First-principles data

At the r²SCAN level, an O vacancy near the interface of SiO2 on Si3N4 (model 2) (5.4 Å into the amorphous SiO2 from interface 1, at a site bonded to 2 Si) (remark: one site in one model; one charge is only metastable; the carrier is trapped on other atoms nearby; its rebonding leaves an atom further out short of a bond; the same calculation in HSE06 missed its lab check) shows a (+1/0) charge transition level above the VBM of amorphous Si₃N₄ of -0.74 eV.

According to RPBE ΔSCF on r²SCAN+rVV10 geometries, a Br atom (bonded to 3 Cu of the surface) of reacted SiH2Br2 (split into BrH2Si (on Cu) and Br (on Cu)) on clean Cu(111) (surface concentration Γ = 1.14 nm⁻²) (remark: not checked against measurements; other products may be lower) has a BE(Br 3d5/2) + Φ(adsorbate-free surface) − BE(Br 3d5/2, Br bonded to Si in SiH₂Br₂ gas) of -2.97 eV.